monoclinic Mo6 Nb2 W1(110) surface in C2/m, 8.4 Å film by BEEF-vdW → work function 4.2 eV
tetragonal In3 Te1(110) surface in P4/mmm, 5.6 Å film by PBEsol → work function 4.1 eV
tetragonal Cu1 Sc1 Zr4(110) surface in P4/mmm, 8.9 Å film by PBEsol → work function 3.7 eV
hexagonal As1 Au1 Sr1(11-20) surface in P6₃/mmc, 6.7 Å film by LDA → work function 3.9 eV
As1 Nb1 Ni1, (100) film, about 9 Å thick, with P for the outermost As by LDA → work function 4.8 eV
tetragonal Ga1 Rh2 V1(100) surface in I4/mmm, 3.9 Å film by HSE06 → work function 4.6 eV
tetragonal C1 Hf1 N1 Zr1(100) surface in I-4m2, 9.2 Å film by HSE06 → work function 2.9 eV
tetragonal As2 K1 O1 Rb1 Sc2(100) surface in I4mm, 10.8 Å film by HSE12s → work function 2.9 eV
orthorhombic Cd2 Sr1(110) surface in Imma, 4.3 Å film by WC → work function 2.2 eV
monoclinic Ge2 Ni1 Pd1(010) surface in P2₁/m, 5.3 Å film by PBEsol → work function 4.5 eV
tetragonal Au2 Eu1 Ge2(100) surface in I4/mmm, 8.8 Å film by PBEsol → work function 4.2 eV
monoclinic Mn1 Sb1 Te1(001) surface in P2₁/c, 8.9 Å film by WC (remark: doubtful) → work function 4.6 eV
monoclinic Ag2 Au3 In2(100) surface in C2/m, 17.7 Å film by PBEsol → work function 4.4 eV
trigonal Ag1 Al3 Cu1(11-20) surface in P-3m1, 8.4 Å film by PBEsol → work function 4.5 eV
MnP-type platinum silicide(110) surface, 6.1 Å film by r2SCAN → work function 4.9 eV [experimental value: PtSi (Pnma): work function 5.4 eV (300 K)]
hexagonal Ga3 Pt1 Sn2 Y3(10-10) surface in P-62m, 18.8 Å film by PBEsol → work function 3.3 eV